First-principles data

We ran Boltzmann equation in r2SCAN+rVV10 on KTeSe (I-42d, #122) (temperature: 200) and found that its average lattice thermal conductivity at 200 K from the Boltzmann transport equation with r2SCAN is 0.44 W m-1 K-1, its r2SCAN BTE phonon thermal conductivity κ$_{ph}$ in the direction of poorest heat conduction at 200 K is 0.35 W m-1 K-1, its max-to-min anisotropy ratio of the phonon thermal conductivity at 200 K from r²SCAN BTE calculations is 1.36, its average frequency-normalised phonon linewidth at 200 K (Boltzmann transport, r2SCAN) is 3.4 % and its off-diagonal fraction κ$_{OD}$/κ$_L$ at 200 K (BTE, r2SCAN) is 31 %.